First-principles data

[DFT-r2SCAN] Ir (Fm-3m), under a constant hydrostatic pressure of 4 GPa, in tension along [100], other stresses relaxed, stress and strain counted from the hydrostatic state (remark: past the first instability in r2SCAN): minimum Ir–Ir distance at maximum stress among atoms that are neighbors in the unstrained crystal = 2.57 angstrom, longest Ir–Ir bond length at peak stress (bonds as defined in the unstrained crystal) = 3.00 angstrom